- CoPt4Cu in No. 123: r2SCAN average Bader volume of Co 9.7 Å^3, average Bader volume of Pt 16.1 Å^3, average Bader volume of Cu 10.0 Å^3
- SnO2 (tin dioxide) in No. 62: r2SCAN average Bader volume of Sn 10.3 Å^3, average Bader volume of O 15.0 Å^3
- Zr6CCl14 in No. 64: r2SCAN average Bader volume of Zr 13.0 Å^3, average Bader volume of C 15.3 Å^3, average Bader volume of Cl 28.9 Å^3
- TiNbVZn in No. 99: r2SCAN average Bader volume of Ti 12.1 Å^3, average Bader volume of Nb 18.3 Å^3, average Bader volume of V 14.6 Å^3, average Bader volume of Zn 17.7 Å^3
- orthorhombic dicalcium germanide: r2SCAN average Bader volume of Ca 16.4 Å^3, average Bader volume of Ge 50.6 Å^3
- Li3Nb4VO12 in No. 1: r2SCAN+U average Bader volume of Li 3.1 Å^3, average Bader volume of Nb 9.3 Å^3, average Bader volume of V 9.3 Å^3, average Bader volume of O 13.2 Å^3
- Ba5Pd2Sb in No. 140: r2SCAN average Bader volume of Ba 33.3 Å^3, average Bader volume of Pd 37.4 Å^3, average Bader volume of Sb 56.2 Å^3
- In2PaNbO8 in No. 65: r2SCAN average Bader volume of In 11.7 Å^3, average Bader volume of Pa 15.9 Å^3, average Bader volume of Nb 9.1 Å^3, average Bader volume of O 13.8 Å^3
- KAg(SO4)2 in P-1: r2SCAN average Bader volume of K 20.3 Å^3, average Bader volume of Ag 15.6 Å^3, average Bader volume of S 3.7 Å^3, average Bader volume of O 15.9 Å^3
- Sc3ZrCu2 in No. 123: r2SCAN average Bader volume of Sc 12.7 Å^3, average Bader volume of Zr 30.9 Å^3, average Bader volume of Cu 23.2 Å^3
- chalcopyrite magnesium silicon nitride in No. 122: r2SCAN average Bader volume of Mg 5.2 Å^3, average Bader volume of Si 3.2 Å^3, average Bader volume of N 16.9 Å^3
- Mg2NiSi2 in No. 12: r2SCAN average Bader volume of Mg 6.1 Å^3, average Bader volume of Ni 17.8 Å^3, average Bader volume of Si 24.4 Å^3
- ScHfIrPd in No. 216: r2SCAN average Bader volume of Sc 10.0 Å^3, average Bader volume of Hf 13.4 Å^3, average Bader volume of Ir 26.0 Å^3, average Bader volume of Pd 20.5 Å^3
- FrLa3F10 in No. 225: r2SCAN average Bader volume of Fr 35.7 Å^3, average Bader volume of La 17.8 Å^3, average Bader volume of F 15.0 Å^3
- Ni6Ge2Si in No. 189: r2SCAN average Bader volume of Ni 11.3 Å^3, average Bader volume of Ge 13.3 Å^3, average Bader volume of Si 9.7 Å^3
- CsTlVS3 in No. 2: r2SCAN+rVV10 average Bader volume of Cs 37.0 Å^3, average Bader volume of Tl 32.1 Å^3, average Bader volume of V 10.3 Å^3, average Bader volume of S 32.7 Å^3
- LaTaS4 in No. 141: r2SCAN+rVV10 average Bader volume of La 20.7 Å^3, average Bader volume of Ta 14.7 Å^3, average Bader volume of S 33.2 Å^3
- NaNi(SO4)F in No. 15: r2SCAN+U average Bader volume of Na 8.3 Å^3, average Bader volume of Ni 8.8 Å^3, average Bader volume of S 3.4 Å^3, average Bader volume of O 14.4 Å^3, average Bader volume of F 12.4 Å^3
- MgTe (magnesium telluride) in No. 63: r2SCAN+rVV10 average Bader volume of Mg 7.3 Å^3, average Bader volume of Te 60.5 Å^3
- Bi4V2O11 in No. 13: r2SCAN average Bader volume of Bi 18.2 Å^3, average Bader volume of V 7.4 Å^3, average Bader volume of O 14.4 Å^3
- RbAgCeCl6 in No. 163: r2SCAN+rVV10 average Bader volume of Rb 28.6 Å^3, average Bader volume of Ag 18.9 Å^3, average Bader volume of Ce 17.7 Å^3, average Bader volume of Cl 33.7 Å^3
- (NO2)AsF6 in C2/m: r2SCAN+rVV10 average Bader volume of As 5.0 Å^3, average Bader volume of N 6.4 Å^3, average Bader volume of O 12.3 Å^3, average Bader volume of F 14.0 Å^3
- ScRh3B4 in No. 176: r2SCAN average Bader volume of Sc 9.1 Å^3, average Bader volume of Rh 14.9 Å^3, average Bader volume of B 7.6 Å^3
- NaLi2NpO4 in No. 119: r2SCAN+U average Bader volume of Na 7.0 Å^3, average Bader volume of Li 3.4 Å^3, average Bader volume of Np 15.3 Å^3, average Bader volume of O 15.6 Å^3